First-principles data

Au₂CuSn₃ (R3̄c) (at p = 3 GPa) was studied in WC (remark: doubtful: the average over energy may be far from the value at the Fermi level itself, and can even change the other way), where its density of states N(E) averaged over approximately E_F ± 0.4 eV equals 0.339 states/eV per atom.
ScInN2 (C2/m) (+2.4% uniaxial strain along [001], other dimensions held) was studied in PBE, where its stress along the uniaxial loading direction (positive for tension) equals 7.104 GPa.
Within LDA, anti-CdI2-type Ti₂O (+1% biaxial strain parallel to (0001)) is found to have a calculated band-gap energy of 0.00 eV.
Within LDA, SrZrO₃ (I4/mcm) (lattice fixed to that of BaZrO₃) is found to have a calculated smallest direct gap of 3.372 eV.
Within PET-OMat-S (machine-learned potential), Cs₂AgAlBr₆ (Fm3̄m) is found to have a modulus of rigidity (Hill average) of 5.85 GPa, an E_Hill of 16.11 GPa, an elastic tensor component C11 of 25.25 GPa, an elastic tensor component C12 of 20.28 GPa, an elastic tensor component C44 of 10.23 GPa and a Poisson's ratio (Hill) of 0.378.
V₂O₂Te (I4₁md) (at p = 15 GPa) was studied in PBEsol, where its lattice constant a equals 5.312 Å, its lattice constant c equals 8.610 Å, its calculated density equals 7.149 g/cm3, its mean NN distance equals 2.033 Å, its shortest Te–neighbor distance in the first coordination shell equals 2.576 Å and its first-shell Te bond distance (max.) equals 2.576 Å.
Within SevenNet-0 (machine-learned potential), Sr2Mn2ZnSn3 (I4mm) is found to have a modulus of rigidity (Hill average) of 15.00 GPa, an E_Hill of 38.06 GPa, an elastic tensor component C11 of 50.08 GPa, an elastic tensor component C12 of 21.01 GPa, an elastic tensor component C13 of 17.36 GPa and an elastic tensor component C33 of 38.34 GPa.
Ge₂Mn₂O₅ (P3̄m1) was studied in vdW-DF, where its density of states N(E) averaged over approximately E_F ± 0.2 eV equals 0.469 states/eV per atom, its spin polarisation in the vicinity of the Fermi level equals -60.07 % and its maximum local spin moment equals 2.749 μ_B.
Cs₂MgH₂F₂ (I4/mmm) was studied in HSE06@PBE, where its calculated smallest direct gap equals 4.957 eV.
Within PBEsol, an ultrathin sheet of MoReS₄ (biaxially strained in plane by -0.8%) is found to have a density of states N(E) averaged over approximately E_F ± 0.2 eV of 0.522 states/eV per atom, a ΔE vs. the undeformed cell of 1.278 meV per atom and an average in-plane stress σ_2D (+ tensile, − compressive) of -1.038 N/m.
PtNi₃ (Pmmm) was studied in PBE, where its magnetization M equals 0.56 μB per atom. In experiments on Ni0.75Pt0.25 (alloy), the saturation moment per atom is 0.44 μB.
Within PET-MAD-S 1.6 (machine-learned potential), an ultrathin sheet of NbMoTe₄ (biaxially strained in plane by -0.5%) is found to have a ΔE vs. the undeformed cell of 0.450 meV per atom and an average in-plane stress σ_2D (+ tensile, − compressive) of -0.380 N/m.